Computed values

Hf3 N5 Ti2 [No. 166], +2% uniaxial strain along [0001] | PBEsol | near-Fermi-level density of states (DOS, window half-width ≈ 0.2 eV) 0.389 states/eV per atom | E_strain 4.691 meV per atom | σ_uniaxial (tensile > 0) 7.247 GPa
Cu1 Ta1 [No. 166], +0.75% biaxial strain in the (0001) plane | PET-MAD-S 1.6 (machine-learned potential) | E_strain 1.863 meV per atom | avg. in-plane stress (+ = tension) 2.550 GPa
N4 Si1 Ti2 [No. 9], on the lattice of Ge2SiN4 | PBEsol | mean nearest-neighbor separation 1.799 Å | average Ti-site bond length (4 nearest neighbors) 1.926 Å
8H-ZnS [P63mc], -1% uniaxial strain along [0001] | r2SCAN | calculated band gap Eg 2.74 eV; vs lab value: unstrained ZnS (8H, P63mc): band gap 3.83 eV
Pb1 Si1 [No. 119], on the lattice of SiSn | PBEsol | near-Fermi-level density of states (DOS, window half-width ≈ 0.2 eV) 0.401 states/eV per atom | average vF 13.01 10⁵ m/s
Co1 O3 Sc1 [No. 99], at 3 GPa | PBEsol | atomic volume 10.6 A^3/atom
Al1 B2 N3 [No. 42] | LDA (remark: doubtful: it includes the strain energy of another functional's geometry) | ΔEf -1.27 eV atom⁻¹
Cd1 Te2 Zn1 [No. 156] | SevenNet-l3i5 (machine-learned potential) | atomic volume 33.0 A^3/atom